| Formula | Symmetry | System | Theory | Remark | Ionization energy [eV] |
|---|---|---|---|---|---|
| CuLa<sub>2</sub>SbS<sub>5</sub> (100) | Ima2 | terminated by half a plane of S over LaSbS, from the bulk band edges | r²SCAN | - | 5.65 |
| AlIn<sub>2</sub>As<sub>3</sub> (116) | I-4m2 | terminated by AlIn2As3 over AlIn2As3, from the bulk band edges | r2SCAN+rVV10 | - | 5.20 |
| CuAs<sub>2</sub> (001) | P2<sub>1</sub>/c | terminated by CuAs over As, from the bulk band edges | HSE06 | - | 5.14 |
| Sn<sub>2</sub>ZnO<sub>5</sub> (110) | Cmcm | terminated by 2 O over O, from the bulk band edges | r²SCAN | - | 6.66 |
| VK<sub>2</sub>O<sub>2</sub>F<sub>3</sub> (001) | Pnma | terminated by K over F, from the bulk band edges | HSE06 | - | 6.33 |
| NbLa<sub>3</sub>O<sub>7</sub> (101) | Cmcm | terminated by half a plane of O over O and O, from the bulk band edges | r²SCAN | - | 5.98 |
| C<sub>3</sub>H<sub>12</sub>Li<sub>2</sub>N<sub>6</sub>O<sub>7</sub>S (100) | C2/c | terminated by H over O, from the bulk band edges | HSE06 | - | 7.28 |
| monoclinic NaSbS2 | C2/c | (010) surface, ending in Na over Sb, from the bulk band edges | HSE06 | - | 4.69 |
| Ga<sub>4</sub>CdP<sub>4</sub>S (11-20) | R3m | terminated by Ga4CdP4S over Ga4CdP4S, from the bulk band edges | r²SCAN | - | 5.53 |
| AuKF<sub>6</sub> (01-12) | R-3m | terminated by F over 2 F, from the bulk band edges | HSE06 | - | 10.69 |
| Ca<sub>4</sub>Sb<sub>2</sub>S (001) | I-42d | terminated by half a plane of S over 2 Ca, from the bulk band edges | r2SCAN+rVV10 | - | 3.71 |
| Sr<sub>3</sub>NF<sub>3</sub> (210) | Pm-3m | terminated by Sr<sub>2</sub>NF over SrF<sub>2</sub>, from the bulk band edges | r²SCAN | - | 2.32 |
| As2Te2Se | R-3m | (01-18) surface, ending in Te over As, from the bulk band edges | r2SCAN+rVV10 | - | 5.01 |
| CsNdO2 | P63/mmc | (0001) surface, ending in half a plane of Cs over O, from the bulk band edges | r²SCAN | 4f levels left out | 2.18 |
| IrGaS (110) | Pmn2<sub>1</sub> | terminated by GaS over Ir, from the bulk band edges | HSE06 | - | 5.35 |
| KSn2Br5 | I4/mcm | (102) surface, ending in Sn over Br, from the bulk band edges | r2SCAN+rVV10 | - | 6.08 |
| Fe3O4 | Cmcm | (001) surface, ending in FeO over O, from the bulk band edges | r2SCAN+U | - | 5.63 |
| AgRhF6 | P-1 | (10-1) surface, ending in F over 2 F, from the bulk band edges | HSE06 | - | 8.88 |
| SnAg<sub>2</sub>BaSe<sub>2</sub>S<sub>2</sub> (10-1) | C2 | terminated by SeS over Ag, from the bulk band edges | r2SCAN+rVV10 | - | 4.74 |
| K<sub>2</sub>Na(CO<sub>3</sub>)(HCO<sub>3</sub>)·2H<sub>2</sub>O (010) | Pnma | terminated by K over O, from the bulk band edges | HSE06 | - | 5.82 |
| MoSrSiO<sub>5</sub> (110) | C2/c | terminated by SiO over O, from the bulk band edges | r2SCAN+U | - | 6.58 |
| USb<sub>2</sub>O<sub>6</sub> (11-1) | C2/m | terminated by 2 O over O, from the bulk band edges | r2SCAN+rVV10 | - | 6.28 |
| Ga<sub>2</sub>SrS<sub>4</sub> (011) | Fddd | terminated by S over 3 S, from the bulk band edges | HSE06 | - | 7.20 |
| GdRbTe<sub>4</sub> (101) | P4/nbm | terminated by Te over Te and RbGd, from the bulk band edges | r2SCAN+rVV10 | - | 3.88 |